First-principles data

Compound & Symmetry & Method & Lowest IR-active phonon frequency [cm⁻¹] \\
\hline
MnTa2O6 & P42/mnm & derived from displacements and Berry phases for the dielectric response (r2SCAN+U) & 110 \\
SrCu2O3 & Cmmm & derived from displacements and Berry phases for the dielectric response (r2SCAN+U) & 122 \\
Ruddlesden-Popper dicalcium manganate & I41/acd, no. 142 & derived from displacements and Berry phases for the dielectric response (r2SCAN+U) & 131 \\
BaRuO4 & P21/c & derived from displacements and Berry phases for the dielectric response (r2SCAN) & 62 \\
NiNbVO6 & C2/m, no. 12 & derived from displacements and Berry phases for the dielectric response (r2SCAN) & 119 \\
Cu2MnTi2O8 & C2/m, no. 12 & derived from displacements and Berry phases for the dielectric response (r2SCAN+U) & 153 \\
Na2CuTiO4 & C2/c, no. 15 & derived from displacements and Berry phases for the dielectric response (r2SCAN+U) & 125 \\
MnTaNbO6 & P21212, no. 18 & derived from displacements and Berry phases for the dielectric response (r2SCAN+U) & 141 \\